{"compound": "reactant complex of the gas-phase oxidative addition Ru(cymene) + HBr → RuH(cymene)Br", "system": "triplet; cymene: p-cymene", "method": "ωB97X-D3(BJ)", "scissile Br–H bond distance [angstrom]": 1.43, "MBO(Br–H) for the bond broken during the reaction": 0.93, "Ru-Br internuclear distance for the bond formed in going from reactants to products [angstrom]": 2.54, "Mayer bond order (MBO) of the Ru–Br bond created during the reaction": 0.44, "Ru-H internuclear distance for the bond formed in going from reactants to products [angstrom]": 3.30, "Mayer bond order (MBO) of the Ru–H bond created during the reaction": 0.00}
{"compound": "the gas-phase oxidative addition Mo(CO)5 + HBr → MoHBr(CO)5", "method": "ωB97X-D3(BJ)", "remark": "the path may end in a higher isomer of the product", "r(Br···H) in the product (cleaved bond) [angstrom]": 4.11, "Br–H Mayer bond order in the product (broken bond)": 0.00, "Mo-Br distance in the product (new bond) [angstrom]": 2.60, "Mayer bond index for the Mo-Br bond formed in the product": 0.95, "Mo-H distance in the product (new bond) [angstrom]": 1.70, "Mayer bond index for the Mo-H bond formed in the product": 0.70}
{"compound": "the reactant complex of the gas-phase oxidative addition RhCl(CO) + HBr → RhHBrCl(CO)", "system": "triplet", "method": "ωB97X-D3(BJ)", "scissile Br–H bond distance [angstrom]": 1.46, "MBO(Br–H) for the bond broken during the reaction": 0.86, "Rh-Br internuclear distance for the bond formed in going from reactants to products [angstrom]": 2.75, "Mayer bond order (MBO) of the Rh–Br bond created during the reaction": 0.36, "Rh-H internuclear distance for the bond formed in going from reactants to products [angstrom]": 2.67, "Mayer bond order (MBO) of the Rh–H bond created during the reaction": 0.00}